First-principles data

Task: estimate the r2SCANh result for cementite (Fe3C) (Pnma, no. 62).
Answer: net spin moment 2.0 μB/atom
Measurements on Fe3C (Pnma) find a saturation moment per atom of 1.2 μB (cementite, 291 K, average per Fe atom at 18 C).

Q: What does r2SCAN give for AlB2-type HoB2?
A: The unit-cell edge length a is 3.281 Å.
As measured, HoB2 (P6/mmm) has a = 3.281 Å (AlB2 type).